Task: estimate the HSE06 on r2SCAN geometries result for an O atom (bonded to 1 In, 1 Ga and 1 Zn; 3.99 Å from the defect) at interstitial H (charge +1; as a hydroxyl; nearest metals Ga at 2.4 Å, Ga at 2.6 Å, Zn at 2.7 Å, Zn at 2.9 Å and In at 3.2 Å) in InGaZnO4 (amorphous, low density, 4.75 g/cm³) (remark: such values missed their lab check; a learned potential made the glass).
Answer: quadrupole coupling C_Q of ¹⁷O 4.56 MHz